DFT results

amorphous InGaZnO<sub>4</sub> with a low mass density of 5.53 g cm⁻³, Ga atom (bonded to 5 O at 1.88 to 2.00 Å), melt-quench model no. 4, without defects by LAK on r2SCAN geometries (remark: such values missed their lab check; a learned potential made the glass; the sign means little, as η is near 1) => C_Q(⁷¹Ga) 6.2 MHz
amorphous In-Ga-Zn oxide (In:Ga:Zn = 2:3:1), Ga atom (bonded to 5 O; 2.74 Å from the defect) at an O vacancy holding one H (charge -1; as H on metal; the missing O was bonded to 1 In and 2 Ga; nearest metals Ga at 1.6 Å, Ga at 2.2 Å, In at 2.5 Å, Ga at 2.7 Å and Ga at 3.5 Å) by r²SCAN (remark: such values missed their lab check; a learned potential made the glass; it may ionize in a larger cell; metals trap two of the electrons, and in HSE06 such forms are almost never as stable as charge +1) => C_Q(⁷¹Ga) 10.4 MHz, EFG tensor asymmetry 0.81
amorphous indium gallium oxide with an atomic In:Ga ratio of 1:5, Ga atom (bonded to 5 O; to 4 O without the defect; 3.09 Å from the defect) at an O vacancy holding one H (charge -1; as H on metal; the missing O was bonded to 3 Ga; nearest metals Ga at 2.1 Å, Ga at 2.2 Å, Ga at 2.3 Å, Ga at 3.1 Å and Ga at 3.7 Å) by r²SCAN (remark: such values missed their lab check; a learned potential made the glass; metals trap two of the electrons, and in HSE06 such forms are almost never as stable as charge +1; includes a lasting rearrangement of the glass) => C_Q(⁷¹Ga) 9.4 MHz, EFG tensor asymmetry 0.74
amorphous In-Ga-Zn-O (In:Ga:Zn = 1:2:1), Ga atom (bonded to 4 O; 3.80 Å from the defect) at interstitial H (charge -1; as a hydroxyl; nearest metals Ga at 2.4 Å, In at 2.5 Å, Ga at 3.0 Å, In at 3.3 Å and Ga at 3.3 Å) by LAK on r2SCAN geometries (remark: such values missed their lab check; a learned potential made the glass; metals trap two of the electrons, and in HSE06 such forms are almost never as stable as charge +1; includes a lasting rearrangement of the glass; the sign means little, as η is near 1) => C_Q(⁷¹Ga) 17.1 MHz
amorphous In-Ga-Zn-O (In:Ga:Zn = 2:2:1), Ga atom (with a share of the trapped electrons; neighbours O at 1.90, 1.94 and 1.98 Å; nearest metal In at 2.64 Å; 3.4 Å from the defect) at interstitial H (charge -1; as a hydroxyl; nearest metals Zn at 2.3 Å, Ga at 2.4 Å, Ga at 2.4 Å, In at 2.8 Å and In at 2.9 Å) by LAK on r2SCAN geometries (remark: such values missed their lab check; a learned potential made the glass; it may ionize in a larger cell; metals trap two of the electrons, and in HSE06 such forms are almost never as stable as charge +1) => C_Q(⁷¹Ga) -24.2 MHz, EFG tensor asymmetry 0.32
amorphous In-Ga-Zn-O (In:Ga:Zn = 2:1:1), Ga atom (bonded to 5 O at 1.88 to 2.02 Å), melt-quench model no. 4, without defects by r2SCAN with semicore states (remark: such values missed their lab check; a learned potential made the glass) => C_Q(⁷¹Ga) 16.9 MHz
amorphous gallium zinc oxide with an atomic Ga:Zn ratio of 5:1, Ga atom (bonded to 4 O at 1.81 to 1.96 Å), melt-quench model no. 1, without defects by r²SCAN (remark: such values missed their lab check; a learned potential made the glass) => C_Q(⁷¹Ga) 17.1 MHz, EFG tensor asymmetry 0.67
Ga<sub>2</sub>O<sub>3</sub> with an amorphous structure, Ga atom (bonded to 5 O at 1.92 to 2.05 Å), melt-quench model no. 4, without defects by r2SCAN with semicore states (remark: such values missed their lab check; a learned potential made the glass; the sign means little, as η is near 1) => C_Q(⁷¹Ga) -20.6 MHz
amorphous indium gallium oxide with an atomic In:Ga ratio of 1:1, Ga atom (bonded to 5 O; to 4 O without the defect; 3.79 Å from the defect) at an O vacancy holding one H (charge -1; as H on metal; the missing O was bonded to 1 In and 2 Ga; nearest metals In at 1.5 Å, Ga at 1.7 Å, Ga at 2.7 Å, Ga at 3.5 Å and In at 3.7 Å) by HSE06 on r2SCAN geometries (remark: such values missed their lab check; a learned potential made the glass; metals trap two of the electrons, and in HSE06 such forms are almost never as stable as charge +1) => C_Q(⁷¹Ga) -10.2 MHz
amorphous indium gallium oxide with an atomic In:Ga ratio of 1:2, Ga atom (bonded to 5 O at 1.89 to 2.03 Å), melt-quench model no. 1, without defects by r²SCAN (remark: such values missed their lab check; a learned potential made the glass) => C_Q(⁷¹Ga) 9.8 MHz, EFG tensor asymmetry 0.83
amorphous gallium zinc oxide with an atomic Ga:Zn ratio of 1:5, Ga atom (bonded to 4 O; 3.85 Å from the defect) at an O vacancy (charge 0; the missing O was bonded to 4 Zn; nearest metals Zn at 1.6 Å, Zn at 1.7 Å, Zn at 1.7 Å, Zn at 1.9 Å and Zn at 3.7 Å) by r²SCAN (remark: such values missed their lab check; a learned potential made the glass) => C_Q(⁷¹Ga) 29.9 MHz, EFG tensor asymmetry 0.63
amorphous In-Ga-Zn-O (In:Ga:Zn = 1:3:2), Ga atom (bonded to 4 O at 1.84 to 1.87 Å), melt-quench model no. 3, without defects by r2SCAN with semicore states (remark: such values missed their lab check; a learned potential made the glass; the sign means little, as η is near 1) => C_Q(⁷¹Ga) 8.7 MHz
amorphous gallium zinc oxide with an atomic Ga:Zn ratio of 1:1, Ga atom (bonded to 5 O; to 4 O without the defect; 2.39 Å from the defect) at an O vacancy holding two H (charge +2; as one H on metal and a hydroxyl; the missing O was bonded to 2 Ga and 2 Zn; nearest metals Ga at 1.8 Å, Zn at 2.6 Å, Zn at 2.9 Å, Ga at 3.0 Å and Zn at 3.1 Å) by LAK on r2SCAN geometries (remark: such values missed their lab check; a learned potential made the glass) => C_Q(⁷¹Ga) 19.3 MHz
amorphous gallium zinc oxide with an atomic Ga:Zn ratio of 2:1, Ga atom (bonded to 5 O at 1.87 to 2.25 Å), melt-quench model no. 2, without defects by r²SCAN (remark: such values missed their lab check; a learned potential made the glass) => C_Q(⁷¹Ga) 11.0 MHz, EFG tensor asymmetry 0.75
amorphous In-Ga-Zn-O (In:Ga:Zn = 3:1:2), Ga atom (bonded to 4 O; to 5 O without the defect; 2.15 Å from the defect) at an O vacancy (charge +2; the missing O was bonded to 1 In, 2 Ga and 1 Zn; nearest metals Zn at 2.0 Å, In at 2.1 Å, Ga at 2.2 Å, Ga at 2.3 Å and In at 3.7 Å) by r²SCAN (remark: such values missed their lab check; a learned potential made the glass; includes a lasting rearrangement of the glass) => C_Q(⁷¹Ga) -12.7 MHz, EFG tensor asymmetry 0.69
amorphous In-Ga-Zn-O (In:Ga:Zn = 1:1:2), Ga atom (bonded to 5 O; 3.63 Å from the defect) at interstitial H (charge -1; as a hydroxyl; nearest metals Zn at 2.5 Å, In at 2.6 Å, Zn at 2.6 Å, Zn at 2.9 Å and Zn at 3.0 Å) by HSE06 on r2SCAN geometries (remark: such values missed their lab check; a learned potential made the glass; it may ionize in a larger cell; metals trap two of the electrons, and in HSE06 such forms are almost never as stable as charge +1; includes a lasting rearrangement of the glass) => C_Q(⁷¹Ga) 17.7 MHz